optB88-vdW+SOC predicts that ZrVS$_{3}$Se (No. 6) (-1.5% uniaxial strain along [010]) has a DOS near E$_{F}$ (about ±0.2 eV) of 0.494 states/eV per atom, a largest atomic spin magnetic moment of 1.091 μB and a highest atom-resolved orbital moment m$_{L}$ in absolute value of 0.026 μB.
rev-vdW-DF2 predicts that VZrS2Se2 (C2/m) has a DOS near E$_{F}$ (about ±0.2 eV) of 0.543 states/eV per atom, a spin polarisation in the vicinity of the Fermi level of 75.60 % and a largest atomic spin magnetic moment of 1.037 μB.
DFT (LDA) gives MnCoPd$_{2}$ (No. 12) a DOS near E$_{F}$ (about ±0.2 eV) of 1.155 states/eV per atom, an average Fermi velocity of 2.646 10⁵ m/s, a spin polarisation in the vicinity of the Fermi level of -15.60 % and a largest atomic spin magnetic moment of 3.334 μB.
DFT (r2SCAN) predicts that IrAgCu$_{2}$Al$_{4}$ (No. 156) (-0.8% uniaxial strain along [0001]) has a DOS near E$_{F}$ (about ±0.2 eV) of 0.222 states/eV per atom, an energy difference ΔE with respect to the unstrained lattice of 0.869 meV per atom and a uniaxial stress σ (positive in tension) of -2.056 GPa.
HISS predicts that NiS2 (P63mc) (-1.2% uniaxial strain along [11-20]) has a DOS near E$_{F}$ (about ±0.2 eV) of 0.159 states/eV per atom.
mBEEF gives TiMo$_{2}$Si$_{3}$Ge$_{3}$ (No. 5) (+2.4% uniaxial strain along [010]) a DOS near E$_{F}$ (about ±0.2 eV) of 0.349 states/eV per atom.
HSE06+D3(BJ) gives CrIrTe (No. 63) a DOS near E$_{F}$ (about ±0.2 eV) of 0.222 states/eV per atom, a Hill shear modulus of 74.09 GPa, a Hill Young's modulus E$_{H}$ of 174.6 GPa and an isotropic Poisson ratio (VRH) of 0.178.
optB88-vdW gives HfZrTaS$_{6}$ (No. 146) (on the lattice of HfZrTaSe6) a DOS near E$_{F}$ (about ±0.2 eV) of 0.613 states/eV per atom.
MS2 gives WC-type niobium nitride (+2.25% shear strain between [1-100] and [0001]) a DOS near E$_{F}$ (about ±0.2 eV) of 0.093 states/eV per atom.
DFT (r2SCAN) gives Cr5Ga2C3 (R-3m) a DOS near E$_{F}$ (about ±0.2 eV) of 0.946 states/eV per atom.
vdW-DF-cx gives In$_{3}$S$_{4}$ (No. 166) a DOS near E$_{F}$ (about ±0.2 eV) of 0.157 states/eV per atom.
DFT (PBEsol) predicts that Mo$_{3}$Mn$_{5}$ (No. 123) has a DOS near E$_{F}$ (about ±0.2 eV) of 1.329 states/eV per atom, a spin polarisation in the vicinity of the Fermi level of 47.68 % and a largest atomic spin magnetic moment of 1.868 μB.
hybrid DFT (HSE06) predicts that Ba$_{2}$InBi$_{5}$ (No. 107) (-3.6% uniaxial strain along [110]) has a DOS near E$_{F}$ (about ±0.2 eV) of 0.552 states/eV per atom, an energy difference ΔE with respect to the unstrained lattice of 3.219 meV per atom and a uniaxial stress σ (positive in tension) of -0.756 GPa.
r2SCAN+SOC predicts that U$_{2}$Ni$_{2}$In (No. 127) (+2.4% biaxial strain in the (001) plane) has a DOS near E$_{F}$ (about ±0.2 eV) of 1.415 states/eV per atom, a largest atomic spin magnetic moment of 1.855 μB and a highest atom-resolved orbital moment m$_{L}$ in absolute value of 1.194 μB.
OFR2 predicts that Sn4CSi3 (Amm2) has a DOS near E$_{F}$ (about ±0.2 eV) of 0.098 states/eV per atom.
DFT (r2SCAN) predicts that layered perovskite Sr2RuO4 (I4/mmm) has a DOS near E$_{F}$ (about ±0.2 eV) of 0.488 states/eV per atom.